First-principles data

Calculations on the reaction N-H* + MoCp2H2 → N-MoH(C5H5)2* + H2 (MoCp2H2 = bis(cyclopentadienyl)dihydridomolybdenum) at a full inhibitor layer of acetylacetone (enol) (bound by Hacac + NH2* → C5H7O2* + NH3; 3.4 per nm²), less one molecule per cell, on a-Si<sub>3</sub>N<sub>4</sub> surface bearing 4.3 NH<sub>2</sub> groups and 4.3 NH groups per nm² (1.16 nm² supercell) with HSE06-D3(BJ)//r2SCAN+rVV10 (remark: not checked against measurements; its edge-sharing tetrahedra may be unusually reactive; one patch of a glass that a learned potential made; the separated products may be too high; the slab has a lower form) yield a ΔE, separated reactants → separated products of 1.16 eV.

With RPBE//rev-vdW-DF2, we obtain for the reaction H2* → 2 H* on Si-terminated C54-TiSi2(111) precovered with 8.8 Si per nm² (surface cell area 1.36 nm²) (remark: not checked against measurements) a ΔE of reaction with adsorbates at infinite separation of -0.27 eV.